Formula	Space group	Theory	Remark	Magnetic moment per atom [Bohr magnetons per atom]
HgZnSn2As4	I-4	r²SCAN+rVV10	-	0.00
K3GdBr3Cl3	R3	r²SCAN+rVV10	the magnetic order is undecided	0.70
Ho2Ni2In	P4/mbm	DFT-r2SCAN	4f moments left out	0.00
Zn3ScGaO6	R3m	DFT-HSE06	-	0.00
HfMoAl6	P4/mmm	DFT-r2SCAN	-	0.00
VFe2B4	Immm	DFT-PBEsol	-	0.32
SrSiN2	Cmce	DFT-r2SCAN	-	0.00
Y4Ga2N	I4/mmm	r²SCAN+rVV10	-	0.00
TiTa3Nb3	P21/m	DFT-r2SCAN	-	0.00
MnSn(PO4)2	P2_1/m	DFT-HSE06	-	0.00
HfB	R-3m	DFT-r2SCAN	-	0.00
Ca16Sn15AsO48	P-1	DFT-r2SCAN	-	0.00
Rb16Li8TlAl7H48	C2/m	r²SCANh	-	0.00
Sc4As3S	Cmmm	r²SCAN+rVV10	-	0.00
LiMgAg3	P21/m	DFT-r2SCAN	-	0.00
Ho3Cu7Si4	C2/m	DFT-r2SCAN	4f moments left out	0.00